DFT results

Task: estimate the PBEsol result for Ag$_{5}$PdBa$_{6}$ (space group Cmmm).
Answer: theoretical band-gap energy 0.00 eV

Task: estimate the r2SCAN+rVV10 result for MnBiNbO5 (space group P1).
Answer: largest single-site spin moment (m$_{max}$) 4.291 Bohr magnetons

Q: What does r²SCAN give for the Zr$_\text{Y}$ defect in YB$_{4}$ (yttrium tetraboride) (space group P4/mbm) (substituted fraction x = 1/8)?
A: The DOS near E$_{F}$ (about ±0.4 eV) is 0.113 states/eV per atom.

Task: estimate the HSE06 result for the neutral Zn$_\text{Te}$ defect (site 8 of 10) in Zn$_{8}$CdMgTe$_{10}$ (space group P1) (40-atom supercell).
Answer: theoretical largest energy gap near the Fermi level 0.600 eV and theoretical energy gap between occupied and unoccupied states 0.000 eV

Q: What does PBEsol+DMFT give for the (100) surface plane of NiPtFe$_{2}$ (space group I$\bar{4}$m2) (film thickness 5.5 Å)?
A: The long-time d-shell moment in the paramagnet (maximum over sites) is 2.774 Bohr magnetons and the maximum instantaneous local moment of a d shell is 2.910 Bohr magnetons.

Q: What does r²SCAN give for YBiO$_{3}$ (space group Pna2$_{1}$)?
A: The theoretical density is 7.446 g/cm³, the average nearest-neighbour interatomic distance is 2.213 angstrom, the a-axis length is 6.182 angstrom, the lattice parameter b is 5.767 angstrom, the cell length c is 8.654 angstrom and the mean interatomic distance between yttrium and its 6 nearest neighbouring atoms is 2.287 angstrom.

Task: estimate the BLYP+D3 result for the neutral V$_\text{Zn}$ defect in Zn$_{2}$CdMg$_{3}$O$_{6}$ (space group C222) (48-atom supercell).
Answer: total magnetic moment per cell 2 Bohr magnetons and largest single-site spin moment (m$_{max}$) 0.430 Bohr magnetons

Task: estimate the HSE06 result for Sc$_{4}$C$_{2}$Bi (space group R$\bar{3}$m).
Answer: heat of formation -0.69 eV per atom

Task: estimate the PBEsol result for a (110)-oriented film of CuPt$_{3}$ (approximately 10 Å thick, {100} in cubic notation, with nickel replacing the outermost platinum).
Answer: work function 4.80 eV

Q: What does PBEsol+DMFT give for the Ag$_\text{Cu}$ defect in FeInCu$_{2}$Se$_{4}$ (space group I$\bar{4}$2m) (substituted fraction x = 1/8)?
A: The long-time d-shell moment in the paramagnet (maximum over sites) is 3.206 Bohr magnetons and the maximum instantaneous local moment of a d shell is 3.304 Bohr magnetons.

Q: What does r2SCAN+D4 give for the (110) surface plane of AlAuS$_{2}$ (space group P2/c) (film thickness 6.3 Å)?
A: The conduction band minimum below the vacuum level is 4.11 eV.

Q: What does PBEsol give for Fe13Ge3 (space group Pm-3m)?
A: The DOS near E$_{F}$ (about ±0.4 eV) is 0.976 states/eV per atom, the spin polarization near the Fermi level is -1.17 % and the largest single-site spin moment (m$_{max}$) is 2.478 Bohr magnetons.

Q: What does HSE03 give for the (11$\bar{2}$0) surface plane of NaKGe$_{2}$As$_{2}$ (space group P3m1) (film thickness 3.8 Å)?
A: The conduction band minimum below the vacuum level is 2.12 eV.

Task: estimate the r2SCAN+rVV10+SOC result for the neutral V$_\text{Pb}$ defect in Pb$_{2}$GeBr$_{6}$ (space group P$\bar{3}$1m) (27-atom cell, chemical potentials of the pure elements) (remark: doubtful).
Answer: defect formation enthalpy ΔH$_{f}$ 2.96 eV

Q: What does WC+SOC give for AgZr$_{2}$Hf (space group P4/mmm) (remark: doubtful)?
A: The average Fermi velocity is 2.471 10⁵ m/s.

Task: estimate the r²SCAN result for the (110) surface of Ag3Cu (space group P4/mmm) (4.0 Å film).
Answer: theoretical band-gap energy 0.00 eV

Task: estimate the WC result for the neutral V$_\text{S}$ defect (5-fold site) in Ge$_{6}$S$_{3}$SeTe$_{2}$ (space group P1) (24-atom cell, chemical potentials of the pure elements) (remark: doubtful: it includes the strain energy of another functional's geometry).
Answer: defect formation enthalpy ΔH$_{f}$ 2.46 eV

Q: What does HSE12 give for Co3Ag (space group Pmmn)?
A: The total magnetic moment per atom is 1.54 μB per atom.

Task: estimate the HSE06 result for the neutral V$_\text{As}$ defect (site 3 of 6) in Al$_{4}$GaInAs$_{6}$ (space group P3m1) (48-atom supercell) (remark: doubtful).
Answer: theoretical largest energy gap near the Fermi level 0.220 eV, total magnetic moment per cell 0.500 Bohr magnetons and largest single-site spin moment (m$_{max}$) 0.040 Bohr magnetons

Q: What does PBEsol give for CuCaSb (space group P6$_{3}$/mmc) (remark: doubtful: the average over energy may be far from the value at the Fermi level itself, and can even change the other way)?
A: The DOS near E$_{F}$ (about ±0.4 eV) is 0.170 states/eV per atom.

Q: What does SevenNet-0 (machine-learned potential) give for CaLa2RhS6 (space group R-3)?
A: The elastic modulus C$_{11}$ is 95.29 GPa, the elastic modulus C$_{12}$ is 57.67 GPa, the elastic modulus C$_{13}$ is 28.55 GPa, the elastic modulus C$_{33}$ is 38.82 GPa, the elastic modulus C$_{44}$ is 2.93 GPa and the frequency of the highest optical mode at Γ in the computed cell is 347.4 cm⁻¹.

Q: What does PBEsol give for the Zn$_\text{Mg}$ defect (next to 3 Se and 1 Te) in Cd$_{4}$Mg$_{2}$Se$_{5}$Te (space group P3m1) (substituted fraction x = 1/8)?
A: The theoretical energy gap between occupied and unoccupied states is 0.196 eV and the theoretical largest energy gap near the Fermi level is 0.235 eV.

Task: estimate the r²SCAN result for the (110) surface of CrRh2Te4 (space group C2/m) (11.3 Å film).
Answer: DOS near E$_{F}$ (about ±0.2 eV) 0.357 states/eV per atom, spin polarization near the Fermi level 67.93 % and largest single-site spin moment (m$_{max}$) 3.717 Bohr magnetons

Task: estimate the PET-MAD-S 1.6 (machine-learned potential) result for Zn$_{4}$Ag$_{3}$Rh (space group P4/mmm).
Answer: V/N 15.0 Å3/atom